compound, space group, case, method, remark, result
wurtzite Zn0.67Mg0.33O with Ca on 8.33% of the cation sites, -, "stress-free, one quasi-random Zn28Mg16Ca4O48 cell", r²SCAN+rVV10, -, mean Born effective charge of Zn (perpendicular to c) 2.01 e; mean Born effective charge of Zn (along c) 2.04 e; mean Born effective charge of Mg (perpendicular to c) 1.88 e; mean Born effective charge of Mg (along c) 1.96 e; mean Born effective charge of Ca (perpendicular to c) 2.22 e; mean Born effective charge of Ca (along c) 2.29 e
bcc Ta Σ3[1-10](11-1)/(-1-15) ATGB, -, -, r2SCAN, not checked against measurements, "work of separation to the crystal's plain, relaxed faces 5.23 J/m²; work of cleaving the perfect crystal on the boundary's planes 5.82 J/m²"
RuAl(110) + 16.0 S/nm² (adsorbed on the bare surface), -, cell area 1.00 nm², r²SCAN+rVV10, "a rebuilt layer, which a real surface needn't reach; r2SCAN+rVV10's magnetism here may be an artefact", mean Bader charge before the modification (surface Ru bonded to 2 S of the added atoms) -1.96 e; mean Bader charge after the modification (surface Ru bonded to 2 S of the added atoms) -0.84 e; mean length of the intact back bonds to Al before the modification (surface Ru bonded to 2 S of the added atoms) 2.574 Å; mean length of the intact back bonds to Al after the modification (surface Ru bonded to 2 S of the added atoms) 2.654 Å
surface reaction CH2C(O)CHC(CH2)O(ads) + O(ads) → CH2C(O)CHC(CH)O(ads) + OH(ads) on Ru(0001), -, -, RPBE//rev-vdW-DF2, not checked against measurements, reaction energy (each species adsorbed separately) 1.26 eV
Hf(NMe2)4 adsorbed on amorphous HfO2 with 6.7 OH per nm², -, "coverage 0.84 per nm², reacted: HfC8H25N4 (with H from the surface, on Hf and O)", r²SCAN+rVV10, "not checked against measurements; one small patch, and a learned potential made the glass; other products may be lower", reactive adsorption energy from the gas (negative if exothermic) -3.05 eV
In2Rh3S2 shandite, -, relaxed using the r2SCAN functional, LAK, -, "product ρλ of resistivity and mean free path (constant mean free path, along a) 20.1 ×10⁻¹⁶ Ω m²; product ρλ of resistivity and mean free path (constant mean free path, along c) 22.1 ×10⁻¹⁶ Ω m²; product ρλ of resistivity and mean free path (constant mean free path, from the conductivity's mean over directions) 20.7 ×10⁻¹⁶ Ω m²"
amorphous InGaZnO4, -, "O atom (bonded to 2 In and 1 Ga; 3.14 Å from the defect) at an O vacancy holding two H (charge 0; as two H on metals; the missing O was bonded to 2 In and 1 Zn; nearest metals In at 2.0 Å, In at 2.4 Å, Zn at 3.2 Å, Ga at 3.3 Å and Ga at 3.6 Å)", r2SCAN, not checked against measurements; a learned potential made the glass; with the core hole its sign may differ, initial-state O 1s binding-energy shift (relative to its element's mean in the defect-free film) -0.56 eV; initial-state O 1s binding-energy shift (relative to the same atom without the defect) -0.06 eV
Cu substituting for Al at the coincidence interface of Al-terminated θ-CuAl2(001) with two sheets of graphene, -, "substituting for Al 1.8 Å from the interface plane, one antisite atom per 1.08 nm², matched at 3:20 surface cells, rotated by 15°, graphene strained by 3.5% and -0.4%", r²SCAN+rVV10, "not checked against measurements; an idealized interface, with no sites tried inside the graphene", segregation energy from a substitutional site in bulk CuAl2 (negative if bound) -0.08 eV
CO adsorbate on (021)-oriented C49 TiSi2 terminated by its Si plane (lattice constants a < c < b), -, -, detailed balance with unit sticking on optB88-vdW//rev-vdW-DF2, the same calculation in rev-vdW-DF2 missed its lab check on binding energies, log10 of the desorption rate constant in s⁻¹ (200 °C) 4.8; log10 of the desorption rate constant in s⁻¹ (300 °C) 6.7; log10 of the desorption rate constant in s⁻¹ (400 °C) 8.0
ordered Hf0.5Zr0.5O2, P-1, "point defect Ta_Hf, ordered alloy", HSE06, this method missed its lab check on levels, zero phonon line (hole capture at charge 0) 4.60 eV; relaxation energy (hole capture at charge 0) 0.86 eV; mean phonon energy (hole capture at charge 0) 81 meV; lower bound on the Huang Rhys factor (hole capture at charge 0) 10.7; classical barrier to nonradiative capture (hole capture at charge 0) 4.04 eV; emission peak if radiative (hole capture at charge 0) 3.73 eV
monoclinic (P21/c) HfO2 with Ca on 3.12% of the cation sites and compensating vacancies on 1.56% of the O sites, -, "clamped to the polar phase's (001) plane at 0% biaxial strain, in its own lowest orientation, one quasi-random Hf31CaO63 cell", PBEsol, not checked against measurements, calculated band gap (counting any defect levels) 3.87 eV
bare (111) face of copper, -, "HfCl4 adsorbed on a full inhibitor layer of hexafluoroacetylacetone (enol) (bound by Hhfac → C5HO2F6* + ½ H2; 2.7 per nm²), less one molecule per cell,, supercell area of 1.48 nm²", rev-vdW-DF2//r²SCAN+rVV10, not checked against measurements, molecular adsorption energy (negative if bound) -0.66 eV
bare (110) face of tungsten, -, "inhibitor layer of 1,3-dimethylimidazol-2-ylidene (bound by IMe → C5H7N2* + ½ H2), supercell area of 1.48 nm²", r²SCAN+rVV10, this method missed its lab check on layers' densities and losses; the full layer is bonded otherwise than a lone molecule, saturation coverage (until sites run out or further molecules gain over 2.0 eV less than the first) 3.4 molecules per nm²
MoS2/MoS2/WS2 trilayer (bottom to top) with AbA CaC AcA stacking, -, "stacking order: bottom → top, anions: uppercase, in-plane lattices: strained to match", HSE06 on r²SCAN+rVV10 geometries, not checked against measurements, calculated band gap 1.55 eV
helium–fluorine neutral-atom pair in isolation, -, "lowest state found, V(r)/(Z_1Z_2e²/4πε_0r)", scalar-relativistic r²SCAN, not checked against measurements, screening function (0.6 Å apart) 0.0577; screening function (0.7 Å apart) 0.0438; screening function (0.8 Å apart) 0.0348; screening function (0.9 Å apart) 0.0267; screening function (1 Å apart) 0.0196; screening function (1.1 Å apart) 0.0140
Mn-doped monoclinic HfO2 (P21/c) with Mn on 3.12% of cation sites and charge-compensating vacancies on 1.56% of O sites, -, "zero pressure, one Hf31MnO63 SQS", HSE06 on r²SCAN+rVV10 geometries, not checked against measurements, energy relative to the polar Pca21 phase -69.7 meV per formula unit
amorphous InZnO_x (In/Zn = 5/1), -, "In atom (with a share of the trapped electrons; neighbours O at 2.08, 2.20, 2.21 and 2.28 Å; nearest metal Zn at 2.98 Å; 2.12 Å from the defect) at an O vacancy (charge 0; the missing O was bonded to 4 In; nearest metals In at 2.0 Å, In at 2.1 Å, In at 2.3 Å, In at 2.4 Å and In at 3.5 Å)", HSE06 ΔSCF on r²SCAN geometries, not checked against measurements; a learned potential made the glass; it may ionize in a larger cell, core-level In 3d binding-energy shift (relative to its element's mean in the defect-free film) -0.72 eV
the reaction SiHOH* → SiOH* + H* on Si-terminated tetragonal MoSi2(112), -, -, harmonic transition-state theory on r²SCAN+rVV10//rev-vdW-DF2, the same calculation in rev-vdW-DF2 missed its lab check on barriers, log10 of the forward rate constant in s⁻¹ (200 °C) 5.6; log10 of the forward rate constant in s⁻¹ (300 °C) 6.8; log10 of the forward rate constant in s⁻¹ (400 °C) 7.7
"orthorhombic Hf0.5Zr0.5O2 thin film between (111)-oriented TiN electrodes, with 5.6 additional oxygen atoms per square nanometer", -, "Ti atom (bonded to 3 N at 2.06 to 2.14 Å, 1 C at 2.08 Å and 2 O at 2.14 to 2.23 Å; bonded to the added C; in the electrode's outer plane that the polarization points towards) at interstitial C (1.4 Å outside the electrode's outer plane that the polarization points towards) in a stack", r²SCAN ΔSCF, atoms' shifts narrowly missed their lab check; one small model of the interface; the oxide has a head-to-head domain wall; includes a wider rearrangement of the stack, core-level Ti 2p binding-energy shift (relative to the same atom without the defect) -0.08 eV
"germanium-doped ZrO2 in the polar Pca2_1 phase, Ge on 6.25% of cation sites", -, "(111) film, -2% biaxial strain, Zr30Ge2O64 SQS cell, homogeneous polarization switching with polar and spacer layers interchanged", r2SCAN, not checked against measurements, "energy of the reversed state relative to the start, with the dopants left in place 0.0 meV per formula unit; spontaneous polarization (half the charge switched along c) 41.8 μC/cm²"
reaction of the OH⁻ anion with GeH(SiH3)(OH)–SiH3 (model compound for SiGe) that cleaves the Ge–Si linkage in water, -, "explicit solvation by 3 further H2O, 1 mol dm⁻³ etchant, by an associative mechanism", PBE0-D3(BJ)/SMD//B3LYP-D4, this method missed its lab check; the change with temperature is unreliable; ωB97M-V's barriers for Ge and SiGe are far above those from measured etch rates, "log10 of the Eyring rate per bond in s⁻¹ (80 °C, 1 mol/L of etchant) -1.0"
ferroelectric Pca2_1 Hf0.5Zr0.5O2(001) film sandwiched between Mo(110) electrodes under short-circuit conditions, -, "8 cation planes thick, ordered alloy, bcc Mo strained to fit the film, abrupt single-domain model, polarization counted from cubic fluorite, with Ti in place of all the outermost cations at its top interface, polarized away from the top interface, planes counted from the interface that the polarization points away from", r²SCAN+rVV10, not checked against measurements, density of states at the Fermi level in cation plane 7 0.0089 per eV per cation; density of states at the Fermi level in cation plane 8 0.17 per eV per cation
amorphous GaF3, -, "reaction Ga* + 3 F* + Hacac(g) → Ga vacancy + GaF2(acac)(g) + HF(g) at a top Ga atom (originally bonded to 5 F), cell area 1.39 nm²", r²SCAN+rVV10, this method missed its lab check on which materials etch; one site of one small amorphous model, overall reaction energy per atom removed 2.01 eV
Mo_3/graphene, -, "lowest-energy geometry found, no chemical reaction with the support", PBEsol, the same calculation in r2SCAN+rVV10 missed its lab check, binding energy per atom against isolated adatoms (positive if bound) 2.88 eV; energy per atom relative to the bulk metal 3.84 eV; binding energy per atom against free atoms (positive if bound) 3.28 eV